Simulation summary

Formula & Symmetry & Case & Method & Remark & Result & expt. \\
\hline
BaAu2Bi2 & I4/mmm & (213) surface & r2SCAN+rVV10 & - & surface energy σ 0.67 J/m2 & - \\
SbNOF6 & Pa-3, no. 205 & - & r2SCAN+rVV10 & - & calculated bandgap energy 3.47 eV & - \\
ordered Sn$_{0.5}$Si$_{0.5}$Te & Cm & - & HSE06, on the structure from r2SCAN+rVV10, of the electrons alone, at long wavelengths & - & Δn (HSE06) 0.691; HSE06 refractive index 6.539 & - \\
Be$_{2}$Mn$_{2}$Al$_{3}$Ir$_{5}$Se$_{16}$ & P2/m & (10$\bar{1}$) face & r²SCAN & may be polar & surface energy σ 0.79 J/m2 & - \\
LiMg6Ga3 & P63mc & - & r²SCAN & - & plasma frequency anisotropy ω$_{p}$,mid/ω$_{p}$,max along the principal axes 0.99; fraction of incident solar radiation absorbed by a flat surface 24 %; daylight transmittance at a film thickness of 10 nm 15 %; negative of the ratio of the real to the imaginary part of the permittivity at 300 nm 2.11; reflectance at 300 nm 77 %; difference in reflectivity between polarization directions at a wavelength of 300 nm 11 points & - \\
CdZnSb3As & P41 & - & r²SCAN & - & formation energy from the elements -0.08 eV per atom & - \\
Sc$_{4}$As$_{3}$Se & Cmmm & - & r²SCAN & - & bulk modulus K 91 GPa & - \\
ordered HfGe$_{0.5}$Si$_{0.5}$Te & Pccm & - & r²SCAN & - & resistivity ρ at 300 K 17.2 μΩ cm & - \\
AgRh2Ir3Sb4Te8 & P-3 & - & r2SCAN+rVV10 & - & average volume per atom 23.0 Å^3/atom & - \\
ScTi$_{2}$Ru$_{3}$ & P$\bar{3}$m1 & - & r²SCAN & - & electrical resistivity of a square nanowire 8 nm wide at 300 K (r2SCAN, with any SOC correction) 19.7 μΩ cm; electron transport relaxation time τ$_{tr}$ at 300 K (Drude model, r2SCAN, incl. any SOC correction) 40.4 fs; phonon-limited resistivity at 77 K from the Ziman formula (r2SCAN, including any spin-orbit correction) 0.52 μΩ cm; ω$_{p}$ (r2SCAN + SOC correction, if any) 5.37 eV; (1/ρ)(dρ/dT) of the phonon-limited resistivity at 300 K in r2SCAN with any SOC correction 0.380 % per K; r2SCAN electrical resistivity anisotropy ratio (max/min, including any SOC correction) 1.09 & - \\
barium diselenide & Cmce & - & HSE06+D3 & - & calculated min. direct gap 2.44 eV; crystal density 5.01 g/cc; energy above the convex hull of competing phases 102 meV atom⁻¹ & BaSe2 (ThC2 type, C2/c): density = 4.94 g/cm³ (X-ray diffraction) \\
Ca$_{9}$Sn$_{3}$Si$_{4}$O$_{16}$I$_{8}$ & P1 & - & HSE06 & - & calculated bandgap energy 4.13 eV & - \\
NbMo$_{2}$Al & Fm$\bar{3}$m & - & r²SCAN & - & elastic shear modulus 55 GPa; Young's modulus E 152 GPa & - \\
TiPt$_{2}$Zn & Fm$\bar{3}$m & (331) face & r²SCAN & - & work function Φ 4.74 eV & - \\
MoTe & P6$_{3}$/m & - & r²SCAN & - & bulk modulus K 19 GPa & - \\
Zn2CoMn9N12 & Fmmm & - & r²SCAN & - & elastic shear modulus 125 GPa; Young's modulus E 319 GPa & - \\
Hf2Ta2O9 & C2/c & - & r²SCAN & - & average volume per atom 12.3 Å^3/atom & - \\
La2CuThO6 & P4/mmm & - & r²SCAN & - & magnetic moment 0.00 Bohr magnetons per atom & - \\
La$_{8}$NiRh$_{5}$ & I$\bar{4}$ & (101) face, NSP calculation & r²SCAN & - & surface energy σ 0.89 J/m2 & - \\
Ba$_{4}$PbBi$_{2}$SbO$_{12}$ & R$\bar{3}$ & - & r²SCAN & - & magnetic moment 0.00 Bohr magnetons per atom & - \\
Ge$_{2}$SiAs$_{3}$ & C2/m & - & r2SCAN+rVV10 & - & formation energy from the elements -0.07 eV per atom & - \\
actinium(III) oxide & C2/m & (11$\bar{2}$) face & PBEsol & may be polar & surface energy σ 0.86 J/m2 & - \\
LiGeNbO$_{5}$ & Pnma & - & HSE06 & - & calculated min. direct gap 5.42 eV; calculated E$_{g}$^SOC 5.24 eV & - \\
HgTe$_{6}$ & C2 & - & r2SCAN+rVV10 & - & calculated bandgap energy 0.82 eV & - \\
NaNiF$_{5}$ & P2$_{1}$2$_{1}$2$_{1}$ & (100) face, NSP calculation & r²SCAN & - & surface energy σ 0.15 J/m2 & - \\
Tl$_{2}$HgS$_{2}$ & P$\bar{1}$ & - & r2SCAN+rVV10 & - & average volume per atom 27.8 Å^3/atom & - \\
ordered Ga$_{0.4}$Al$_{0.6}$ & R$\bar{3}$m & spin-orbit: if heavy & anisotropic Eliashberg theory in r2SCAN & - & anisotropic Eliashberg T$_{c}$ (r2SCAN, with any spin-orbit correction) 2.8 K & - \\
SrYZr$_{2}$N$_{4}$ & R$\bar{3}$m & - & r²SCAN & - & bulk modulus K 186 GPa & - \\
V$_{13}$O$_{16}$ & Fmm2 & - & SCAN & the magnetic order is undecided & largest local moment 1.93 Bohr magnetons; magnetization 0.24 T; spin polarization ratio at the Fermi energy (absolute value) 9 % & - \\
olivine-type Mn$_{2}$SiS$_{4}$ & Pnma & - & r²SCAN & - & bulk modulus K 61 GPa & - \\
Rb$_{3}$MoO$_{4}$ & P2$_{1}$/c & - & r2SCAN+U & - & elastic shear modulus 9 GPa; Young's modulus E 24 GPa & - \\
Sb$_{6}$Te$_{2}$Se & P$\bar{3}$m1 & - & r2SCAN+rVV10 & - & magnetic moment 0.00 Bohr magnetons per atom & - \\